Computed values

Q: What does HSE06 on r2SCAN+rVV10 geometries give for yttrium-doped Hf0.5Zr0.5O2 in the polar Pca2_1 phase, Y on 12.5% of cation sites with compensating V_O on 3.12% of O sites ((111) film at +2% biaxial strain, one quasi-random Hf14Zr14Y4O62 cell, lowest unconstrained path found for polarization reversal in 32 formula units) (remark: not checked against measurements; the polar phase is strongly distorted)?
A: The ferroelectric switching barrier is 47.5 meV per formula unit.

Task: estimate the LDA result for polar Pca2₁ Hf0.5Zr0.5O2 with cation-site Y and anion-site H fractions of 3.12% and 1.56% respectively (stress-free, one quasi-random Zr16Hf15YO63H cell, uniform polarization reversal through the tetragonal structure) (remark: not checked against measurements).
Answer: ferroelectric switching barrier 52.5 meV per formula unit, relative energy of the reversed state (initial state = 0, dopants not redistributed) 7.8 meV per formula unit and half the switched polarization along c 54.4 μC/cm²

Task: estimate the r2SCAN+rVV10 result for Li/Ti co-substituted wurtzite GaN with cation-site fractions of 8.33% Li and 16.7% Ti (stress-free, one quasi-random Ga36Ti8Li4N48 cell, uniform polarization reversal through the layered hexagonal structure) (remark: not checked against measurements).
Answer: ferroelectric switching barrier 284.7 meV per formula unit, relative energy of the reversed state (initial state = 0, dopants not redistributed) -2.5 meV per formula unit and half the switched polarization along c 131.2 μC/cm²

Q: What does r2SCAN+rVV10 give for the polar Pca2₁ phase of HfO2 with 3.12 cat.% Y and 3.12 cat.% V (stress-free, one quasi-random Hf30YVO64 cell, uniform polarization reversal with oxygen crossing the cation planes, through Pbcm) (remark: not checked against measurements)?
A: The ferroelectric switching barrier is 155.0 meV per formula unit, the relative energy of the reversed state (initial state = 0, dopants not redistributed) is -0.6 meV per formula unit and the half the switched polarization along c is 71.6 μC/cm².

Q: What does r2SCAN+rVV10 give for polar orthorhombic (Pca21) Hf0.5Zr0.5O2 ((011) film at +3% biaxial strain, one quasi-random Hf16Zr16O64 cell, uniform polarization reversal with oxygen crossing the cation planes, through Pbcm) (remark: not checked against measurements)?
A: The ferroelectric switching barrier is 144.1 meV per formula unit, the half the switched polarization along c is 73.7 μC/cm² and the P_s along the film normal is 50.6 μC/cm².

Q: What does r2SCAN+rVV10 give for polar orthorhombic (Pca21) Hf0.5Zr0.5O2 with Ti on 12.5% of the cation sites ((111) film at 0% biaxial strain, one quasi-random Hf14Zr14Ti4O64 cell, uniform polarization reversal through the tetragonal structure) (remark: not checked against measurements; the tetragonal structure is distorted)?
A: The ferroelectric switching barrier is 51.4 meV per formula unit, the relative energy of the reversed state (initial state = 0, dopants not redistributed) is 3.5 meV per formula unit, the half the switched polarization along c is 53.4 μC/cm² and the P_s along the film normal is 31.2 μC/cm².

Task: estimate the r²SCAN result for Mg/Zr co-substituted wurtzite AlN with cation-site fractions of 8.33% Mg and 8.33% Zr ((0001) film at -2% biaxial strain, one quasi-random Al40Mg4Zr4N48 cell, uniform polarization reversal through the layered hexagonal structure) (remark: not checked against measurements).
Answer: ferroelectric switching barrier 475.3 meV per formula unit, relative energy of the reversed state (initial state = 0, dopants not redistributed) 5.8 meV per formula unit and half the switched polarization along c 134.5 μC/cm²

Task: estimate the r²SCAN result for polar Pca2₁ Hf0.5Zr0.5O2 with cation-site Y and anion-site H fractions of 6.25% and 3.12% respectively (stress-free, one quasi-random Hf15Zr15Y2O62H2 cell, lowest unconstrained path found for polarization reversal in 32 formula units) (remark: not checked against measurements).
Answer: ferroelectric switching barrier 50.4 meV per formula unit

Q: What does r²SCAN give for Li/Si co-substituted wurtzite AlN with cation-site fractions of 8.33% Li and 16.7% Si (stress-free, one quasi-random Al36Si8Li4N48 cell, lowest unconstrained path found for polarization reversal in 48 formula units) (remark: not checked against measurements)?
A: The ferroelectric switching barrier is 89.0 meV per formula unit.

Q: What does r2SCAN+rVV10 give for yttrium-doped HfO2 in the polar Pca2_1 phase, Y on 6.25% of cation sites with compensating V_O on 1.56% of O sites ((001) film at -1% biaxial strain, one quasi-random Hf30Y2O63 cell, uniform polarization reversal through the tetragonal structure) (remark: not checked against measurements)?
A: The ferroelectric switching barrier is 69.7 meV per formula unit, the relative energy of the reversed state (initial state = 0, dopants not redistributed) is 19.2 meV per formula unit and the half the switched polarization along c is 51.8 μC/cm².

Q: What does r2SCAN+rVV10 give for the polar Pca2₁ phase of ZrO2 with 6.25 cat.% Mg and 6.25 cat.% W (stress-free, one quasi-random Zr28Mg2W2O64 cell, uniform polarization reversal with oxygen crossing the cation planes, through Pbcm) (remark: not checked against measurements)?
A: The ferroelectric switching barrier is 116.2 meV per formula unit, the relative energy of the reversed state (initial state = 0, dopants not redistributed) is 2.2 meV per formula unit and the half the switched polarization along c is 68.5 μC/cm².

Task: estimate the r2SCAN+rVV10 result for wz-GaN with a cation-site Cr concentration of 25% (stress-free, one quasi-random Ga36Cr12N48 cell, uniform polarization reversal through the layered hexagonal structure) (remark: not checked against measurements; a structure has almost no gap, so the k-mesh may be too coarse; an electronic state is unsure).
Answer: ferroelectric switching barrier 270.7 meV per formula unit and relative energy of the reversed state (initial state = 0, dopants not redistributed) 2.1 meV per formula unit

Task: estimate the HSE06 on r2SCAN+rVV10 geometries result for wz-Zn0.67Mg0.33O with a cation-site Sr concentration of 16.7% (stress-free, one quasi-random Zn24Mg16Sr8O48 cell, uniform polarization reversal through the layered hexagonal structure) (remark: not checked against measurements).
Answer: ferroelectric switching barrier 79.6 meV per formula unit

Task: estimate the r2SCAN+rVV10 result for wz-GaN with a cation-site Nd concentration of 25% (stress-free, one quasi-random Ga36Nd12N48 cell, lowest unconstrained path found for polarization reversal in 48 formula units) (remark: not checked against measurements; the saddle is unconfirmed).
Answer: ferroelectric switching barrier 71.8 meV per formula unit

Task: estimate the r2SCAN+rVV10 result for scandium-doped Hf0.75Zr0.25O2 in the polar Pca2_1 phase, Sc on 6.25% of cation sites with compensating V_O on 1.56% of O sites (stress-free, one quasi-random Hf23Zr7Sc2O63 cell, lowest unconstrained path found for polarization reversal in 32 formula units) (remark: not checked against measurements).
Answer: ferroelectric switching barrier 50.3 meV per formula unit

Task: estimate the r2SCAN+rVV10 result for the polar Pca2₁ phase of ZrO2 with 3.12 cat.% Ba and 3.12 cat.% W (stress-free, one quasi-random Zr30BaWO64 cell, uniform polarization reversal with oxygen crossing the cation planes, through Pbcm) (remark: not checked against measurements).
Answer: ferroelectric switching barrier 118.7 meV per formula unit, relative energy of the reversed state (initial state = 0, dopants not redistributed) 0.4 meV per formula unit and half the switched polarization along c 66.8 μC/cm²

Task: estimate the r²SCAN result for Sr/Zr co-substituted wurtzite GaN with cation-site fractions of 12.5% Sr and 12.5% Zr (stress-free, one quasi-random Ga36Sr6Zr6N48 cell, uniform polarization reversal through the layered hexagonal structure) (remark: not checked against measurements).
Answer: ferroelectric switching barrier 333.1 meV per formula unit, relative energy of the reversed state (initial state = 0, dopants not redistributed) -4.2 meV per formula unit and half the switched polarization along c 117.4 μC/cm²

Q: What does HSE06 on r2SCAN+rVV10 geometries give for magnesium-doped Hf0.5Zr0.5O2 in the polar Pca2_1 phase, Mg on 6.25% of cation sites with compensating V_O on 3.12% of O sites ((001) film at 0% biaxial strain, one quasi-random Hf15Zr15Mg2O62 cell, uniform polarization reversal through the tetragonal structure) (remark: not checked against measurements; the tetragonal structure is distorted)?
A: The ferroelectric switching barrier is 36.3 meV per formula unit.

Q: What does GGA-PBEsol give for polar orthorhombic (Pca21) HfO2 with Eu on 12.5% of the cation sites and compensating vacancies on 3.12% of the O sites (stress-free, one quasi-random Hf28Eu4O62 cell, uniform polarization reversal with oxygen crossing the cation planes, through Pbcm) (remark: not checked against measurements)?
A: The ferroelectric switching barrier is 173.6 meV per formula unit, the relative energy of the reversed state (initial state = 0, dopants not redistributed) is 25.2 meV per formula unit and the half the switched polarization along c is 69.2 μC/cm².

Q: What does r²SCAN give for calcium-doped ZrO2 in the polar Pca2_1 phase, Ca on 6.25% of cation sites with compensating V_O on 3.12% of O sites ((111) film at 0% biaxial strain, one quasi-random Zr30Ca2O62 cell, uniform polarization reversal with oxygen crossing the cation planes, through Pbcm) (remark: not checked against measurements; the polar phase is strongly distorted)?
A: The ferroelectric switching barrier is 160.2 meV per formula unit, the relative energy of the reversed state (initial state = 0, dopants not redistributed) is 8.2 meV per formula unit and the half the switched polarization along c is 76.5 μC/cm².

Q: What does LDA give for polar orthorhombic (Pca21) HfO2 with Gd on 12.5% of the cation sites, Si on 6.25% of the cation sites and compensating vacancies on 3.12% of the O sites (stress-free, one quasi-random Hf26Gd4Si2O62 cell, uniform polarization reversal with oxygen crossing the cation planes, through Pbcm) (remark: not checked against measurements; the polar phase is strongly distorted)?
A: The ferroelectric switching barrier is 173.3 meV per formula unit, the relative energy of the reversed state (initial state = 0, dopants not redistributed) is 30.7 meV per formula unit and the half the switched polarization along c is 74.3 μC/cm².

Q: What does HSE06 on r2SCAN+rVV10 geometries give for lutetium-doped ZrO2 in the polar Pca2_1 phase, Lu on 6.25% of cation sites with compensating V_O on 1.56% of O sites ((111) film at -2% biaxial strain, one quasi-random Zr30Lu2O63 cell, uniform polarization reversal with oxygen crossing the cation planes, through Pbcm) (remark: not checked against measurements)?
A: The ferroelectric switching barrier is 155.6 meV per formula unit.

Q: What does r2SCAN+rVV10 give for the polar Pca2₁ phase of ZrO2 with 6.25 cat.% Mg and 12.5 cat.% Nb (stress-free, one quasi-random Zr26Nb4Mg2O64 cell, uniform polarization reversal with the polar and spacer layers swapping roles) (remark: not checked against measurements; the band's highest image may be no saddle; another path to the same state is lower)?
A: The ferroelectric switching barrier is 71.9 meV per formula unit.

Q: What does r²SCAN give for the polar Pca2₁ phase of ZrO2 with 6.25 cat.% La and 6.25 cat.% Ta ((001) film at 0% biaxial strain, one quasi-random Zr28La2Ta2O64 cell, uniform polarization reversal through the tetragonal structure) (remark: not checked against measurements)?
A: The ferroelectric switching barrier is 31.8 meV per formula unit, the relative energy of the reversed state (initial state = 0, dopants not redistributed) is -6.8 meV per formula unit and the half the switched polarization along c is 48.5 μC/cm².